Calculated properties

| Formula | System | Theory | Remark | Result |
|---|---|---|---|---|
| bare W(110) | MoCl5 adsorbed on a full inhibitor layer of N,N-dimethylaniline (bound by PhNMe2 → C8H10N* + ½ H2; 2.0 per nm²), less one molecule per cell,, 1.48 nm² cell, gas at 10 Pa | transition-state theory on rev-vdW-DF2//r2SCAN+rVV10 | not checked against measurements; with estimated vibrations | log10 θ_mol,eq (fractional, non-reactive) at 400 °C 0.0 |
| methylated a-SiO₂ (SiOCH model) with 2.8 Si-CH₃ and 1.4 OH per nm² | (ethylcyclopentadienyl)(pyrrolyl)ruthenium adsorbed on a full inhibitor layer of bis(dimethylamino)dimethylsilane (bound by SiMe2(NMe2)2 + H* → SiC4H12N* + C2H7N; 0.7 per nm²), A = 1.45 nm², P = 10 Pa | transition-state theory on ωB97M-V//r2SCAN+rVV10 | not checked against measurements; one patch of a glass that a learned potential made; the slab may have a lower form; with estimated vibrations | log10 θ_mol,eq (fractional, non-reactive) at 250 °C -7.3 |
| amorphous Al2O3 with 7.2 OH per nm² | MoO2Cl2 adsorbed on a full inhibitor layer of benzenethiol (bound by PhSH + OH* → C6H5S* + H2O; 2.7 per nm²), less one molecule per cell,, 1.11 nm² cell, gas at 10 Pa | transition-state theory on HSE06-D3(BJ)//r2SCAN+rVV10 | not checked against measurements; one patch of a glass that a learned potential made; the slab has a lower form; with estimated vibrations | log10 θ_mol,eq (fractional, non-reactive) at 400 °C -3.6 |
| amorphous Si3N4 with 4.3 NH2 and 4.3 NH per nm² | bis(ethylbenzene)molybdenum adsorbed on a full inhibitor layer of acetic acid (bound by AcOH + NH2* → C2H3O2* + NH3; 4.3 per nm²), 1.16 nm² cell, gas at 10 Pa | transition-state theory on rev-vdW-DF2//r2SCAN+rVV10 | not checked against measurements; crowded by its periodic images; one patch of a glass that a learned potential made; the slab has a lower form; with estimated vibrations | log10 θ_mol,eq (fractional, non-reactive) at 250 °C -7.5 |
| bare Mo(110) | MoCl5 adsorbed on a full inhibitor layer of ethanol (bound by EtOH → C2H5O* + ½ H2; 5.9 per nm²), less one molecule per cell,, 1.54 nm² cell, gas at 10 Pa | transition-state theory on optB88-vdW//r2SCAN+rVV10 | not checked against measurements; the inhibitors move aside, over an unknown barrier; the reference layer relaxed to a lower form; with estimated vibrations | log10 θ_mol,eq (fractional, non-reactive) at 400 °C 0.0 |
| amorphous HfO₂ with 6.7 OH per 100 Å² of surface | H2 adsorbed on a full inhibitor layer of 3-hexyne (bound by hexyne + H* → C6H11*; 2.5 per nm²), A = 1.19 nm², P = 10 Pa | transition-state theory on rev-vdW-DF2//r2SCAN+rVV10 | r2SCAN+rVV10 missed its lab check on layers' densities and losses; one patch of a glass that a learned potential made | log10 θ_mol,eq (fractional, non-reactive) at 250 °C -8.7 |
| bare TiN(100) | tricarbonyl(2,3-dimethylbutadiene)ruthenium adsorbed on a full inhibitor layer of bis(dimethylamino)dimethylsilane (bound by SiMe2(NMe2)2 → SiC4H12N* + C2H6N*; 1.1 per nm²), less one molecule per cell,, 1.78 nm² cell, gas at 10 Pa | transition-state theory on optB88-vdW//r2SCAN+rVV10 | not checked against measurements; with estimated vibrations | log10 θ_mol,eq (fractional, non-reactive) at 250 °C -1.8 |
| pristine Ru(0001) | (benzene)(1,3-cyclohexadiene)ruthenium adsorbed on a full inhibitor layer of butanethiol (bound by BuSH → C4H9S* + ½ H2; 5.7 per nm²), less one molecule per cell,, A = 1.57 nm², P = 10 Pa | transition-state theory on r2SCAN+rVV10 | not checked against measurements; with estimated vibrations | log10 θ_mol,eq (fractional, non-reactive) at 250 °C -8.5 |
| hydroxylated monoclinic ZrO₂(1̄11) with 4.5 bridging OH nm⁻² | HfCl4 adsorbed on a full inhibitor layer of ethanol (bound by EtOH + OH* → C2H5O* + H2O; 4.5 per nm²), less one molecule per cell,, A = 1.33 nm², P = 10 Pa | transition-state theory on HSE06-D3(BJ)//r2SCAN+rVV10 | not checked against measurements; with estimated vibrations | log10 θ_mol,eq (fractional, non-reactive) at 250 °C 0.0 |